Calculated properties

[r2SCAN-L] V2HfC2N in P3m1, No. 156, using the HfTi2C2N cell parameters: density of states within about 0.2 eV of the Fermi energy = 0.426 states/eV per atom
[B3LYP] CoKO2 in P4/nmm, No. 129, ε_biax = +2% in the (001) plane, all other strains zero (remark: not the ground state): calculated electronic band gap = 2.87 eV
[DFT-HSE06] Ni4Pt in I4/m, No. 87, -1.5% [110] uniaxial strain: mean atomic volume = 12.4 Å^3/atom
[DFT-PBEsol] CoSnSb in F-43m: enthalpy of formation = -0.10 eV/atom